Relaxed structures from a DFT study of a free-standing 0.69 nm thick (100) film of NbAs (I41md); 4 atomic layers, with 2.4 F atoms/nm² adsorbed in an ordered layer on the top face

They can include metastable forms, forms that only their symmetry keeps from distorting, and reference structures, such as a clean host or a free molecule. Many lattices were held, and may come from another functional.

A film (8 As, 1 F and 8 Nb atoms), relaxed in PBEsol:
17
Lattice="3.4692 0 0 0 11.7848 0 0 0 20.2" pbc="T T F"
As 3.467 9.91 7.207
As 1.73 1.48 7.35
Nb 3.464 3.341 7.952
Nb 1.732 5.672 7.968
Nb 3.465 0.097 8.78
Nb 1.732 8.969 8.989
As 3.467 6.992 9.348
As 1.728 3.993 9.768
As 1.73 0.873 10.603
As 3.467 9.982 10.607
Nb 3.463 2.717 11.234
Nb 1.734 6.305 11.247
F 3.457 4.758 12.019
Nb 1.733 9.173 12.28
Nb 3.464 0.076 12.371
As 3.469 7.381 12.933
As 1.729 1.938 13.229

A film (8 As, 1 F and 8 Nb atoms), relaxed in PBEsol:
17
Lattice="3.4692 0 0 0 11.7848 0 0 0 20.2" pbc="T T F"
As 3.465 9.984 7.32
As 1.731 1.255 7.515
Nb 1.731 5.438 7.82
Nb 3.465 3.145 7.921
Nb 1.73 8.835 8.924
Nb 3.465 0.053 9.072
As 3.465 6.804 9.175
As 1.731 3.867 9.719
As 3.465 9.728 10.611
As 1.731 0.77 10.99
Nb 1.731 6.094 11.083
Nb 3.465 2.753 11.237
Nb 1.73 9.03 12.394
Nb 3.465 11.372 12.466
As 1.731 4.067 12.683
As 3.465 7.13 12.748
F 1.729 4.135 14.463

A film (8 As, 1 F and 8 Nb atoms), relaxed in PBEsol:
17
Lattice="3.4692 0 0 0 11.7848 0 0 0 20.2" pbc="T T F"
As 3.466 9.949 7.353
As 1.732 1.251 7.478
Nb 1.729 5.485 7.737
Nb 3.466 3.156 7.788
Nb 3.466 0.061 9.046
Nb 1.73 8.815 8.989
As 3.464 6.764 9.182
As 1.731 3.838 9.578
As 3.464 9.783 10.644
As 1.731 0.852 10.968
Nb 1.729 5.966 11.077
Nb 3.466 2.884 11.23
Nb 1.729 8.927 12.336
Nb 3.466 11.516 12.567
As 3.464 7.078 12.701
As 1.731 4.066 12.818
F 3.465 0.141 14.413

A film (8 As, 1 F and 8 Nb atoms), relaxed in PBEsol:
17
Lattice="3.4692 0 0 0 11.7848 0 0 0 20.2" pbc="T T F"
As 3.465 10.037 7.207
As 1.731 1.542 7.368
Nb 3.465 3.393 7.993
Nb 1.731 5.696 7.957
Nb 3.465 0.188 8.82
Nb 1.731 9.028 8.943
As 3.465 7.016 9.339
As 1.731 4.053 9.82
As 1.731 0.992 10.63
As 3.465 10.015 10.577
Nb 1.73 6.256 11.242
Nb 3.465 2.848 11.351
Nb 3.465 0.092 12.332
Nb 1.73 9.223 12.287
F 1.73 4.897 12.708
As 3.465 7.44 12.798
As 1.731 1.924 13.265

A film (8 As, 1 F and 8 Nb atoms), relaxed in PBEsol:
17
Lattice="3.4692 0 0 0 11.7848 0 0 0 20.2" pbc="T T F"
As 3.461 9.953 7.315
As 1.727 1.243 7.471
Nb 1.727 5.475 7.703
Nb 3.461 3.15 7.781
Nb 1.727 8.803 8.928
Nb 3.461 0.051 9.052
As 3.461 6.754 9.148
As 1.727 3.857 9.567
As 3.461 9.719 10.592
As 1.727 0.882 10.938
Nb 1.727 5.98 11.075
Nb 3.461 2.922 11.224
Nb 1.727 9.071 12.38
Nb 3.461 11.391 12.415
As 3.461 7.15 12.626
As 1.727 4.081 12.819
F 1.727 10.854 13.792

A film (8 As, 1 F and 8 Nb atoms, net moment 0.2 μB), relaxed in r2SCAN:
17
Lattice="3.4692 0 0 0 11.7848 0 0 0 20.2" pbc="T T F"
As 3.461 9.934 7.287
As 1.727 1.23 7.41
Nb 3.461 3.158 7.731
Nb 1.727 5.468 7.664
Nb 1.727 8.814 8.919
Nb 3.461 0.039 9.016
As 3.461 6.755 9.13
As 1.727 3.861 9.541
As 3.461 9.731 10.609
As 1.727 0.882 10.95
Nb 1.727 5.961 11.104
Nb 3.461 2.935 11.229
Nb 1.727 9.083 12.42
Nb 3.461 11.393 12.448
As 3.461 7.147 12.669
As 1.727 4.067 12.849
F 1.727 10.877 13.85

A film (8 As, 1 F and 8 Nb atoms), relaxed in PBEsol:
17
Lattice="3.4692 0 0 0 11.7848 0 0 0 20.2" pbc="T T F"
As 3.447 10.032 7.304
As 1.712 1.316 7.424
Nb 1.712 5.56 7.65
Nb 3.447 3.228 7.707
Nb 1.712 8.905 8.942
Nb 3.447 0.135 9.007
As 3.447 6.844 9.099
As 1.712 3.922 9.495
As 3.447 9.844 10.61
As 1.712 0.94 10.896
Nb 1.712 6.039 10.995
Nb 3.447 2.986 11.156
Nb 1.712 8.981 12.289
Nb 3.447 11.553 12.467
As 3.447 7.126 12.63
As 1.712 4.14 12.755
F 1.712 11.746 13.818

A film (8 As, 1 F and 8 Nb atoms, net moment 0.5 μB), relaxed in r2SCAN:
17
Lattice="3.4692 0 0 0 11.7848 0 0 0 20.2" pbc="T T F"
As 1.712 1.304 7.345
As 3.447 9.987 7.277
Nb 1.712 5.549 7.623
Nb 3.447 3.238 7.658
Nb 3.447 0.112 8.949
Nb 1.712 8.912 8.949
As 3.447 6.841 9.097
As 1.712 3.92 9.479
As 3.447 9.868 10.635
As 1.712 0.923 10.887
Nb 1.712 6.014 11.036
Nb 3.447 2.976 11.159
Nb 1.712 8.972 12.313
Nb 3.447 11.581 12.513
As 3.447 7.12 12.689
As 1.712 4.096 12.78
F 1.712 0.102 13.854
